Formula, System, Theory, Remark, Result
substitutional Ti at a site 4.6 Å below the Ta(110) surface, -, rev-vdW-DF2, -, signed vertical distance of Ti above the clean slab's top atoms -4.58 Å; distance of Ti from the ideal lattice position 0.00 Å; closest titanium–tantalum contact distance 2.85 Å; atoms-in-molecules (AIM) charge of titanium 0.91 e; maximum relaxation distance of any host atom 0.02 Å
one Ti atom replacing one Si atom 4.4 Å under the Si-terminated (111) face of TiSi₂ in the C54 structure, axis convention a < b < c, rev-vdW-DF2, the clean surface is partly reconstructed, signed vertical distance of Ti above the clean slab's top atoms -4.37 Å; distance of Ti from the ideal lattice position 0.09 Å; closest titanium–silicon contact distance 2.53 Å; Ti-to-nearest-Ti distance 2.63 Å; atoms-in-molecules (AIM) charge of titanium 0.87 e; maximum relaxation distance of any host atom 0.14 Å
Ti_Al defect 2.2 Å beneath the Al/Rh-terminated (110) surface of RhAl, -, rev-vdW-DF2, -, signed vertical distance of Ti above the clean slab's top atoms -2.09 Å; distance of Ti from the ideal lattice position 0.10 Å; closest titanium–rhodium contact distance 2.47 Å; closest titanium–aluminum contact distance 2.99 Å; atoms-in-molecules (AIM) charge of titanium 1.39 e; maximum relaxation distance of any host atom 0.05 Å
"Ti-doped ferromagnetic Ni(111) (one Ni site substituted, 2.0 Å below the surface)", -, rev-vdW-DF2, -, signed vertical distance of Ti above the clean slab's top atoms -1.90 Å; distance of Ti from the ideal lattice position 0.09 Å; closest titanium–nickel contact distance 2.45 Å; atoms-in-molecules (AIM) charge of titanium 1.28 e; change in the slab's magnetic moment -4.0 μB; maximum relaxation distance of any host atom 0.09 Å
Ti substituting for one Rh atom in the outermost plane of stepped Rh(211), -, rev-vdW-DF2, -, signed vertical distance of Ti above the clean slab's top atoms -0.05 Å; distance of Ti from the ideal lattice position 0.11 Å; closest titanium–rhodium contact distance 2.50 Å; atoms-in-molecules (AIM) charge of titanium 1.26 e; maximum relaxation distance of any host atom 0.05 Å